Simulation summary

As on Si's site next to a vacancy of Si in diamond cubic Si (space group Fd-3m) (charge 0, spin 1/2, about Cs symmetry, nucleus: Si with 4 Si at 2.34 to 2.38 Å, 5.91 Å from the atom with the most spin, mean of 2 alike) was studied in r2SCAN on HSE06 geometries, where its Voronoi spin population of the atom equals 0.024 electrons.
The P-vacancy pair (PSi–VSi) in 4H-CSi (4H polytype, charge -1, spin 1, on the hexagonal site of Si and the quasi-cubic site of Si, about Cs symmetry, nucleus: Si with 4 C at 1.83 to 1.92 Å, 1.83 Å from the atom with the most spin, mean of 2 alike) was studied in PBEsol on HSE06 geometries, where its Voronoi spin population of the atom equals 0.020 electrons.
Within DD-PBE0 on HSE06 geometries, the H-O pair (H_i–O_i) in monoclinic HfO2 (space group P21/c, #14) (charge 0, spin 1/2, about C1 symmetry, nucleus: Hf with 8 O at 2.09 to 2.38 Å, 2.19 Å from the atom with the most spin) (remark: this charge is never the stable one) is found to have a Voronoi spin population of the atom of -0.008 electrons.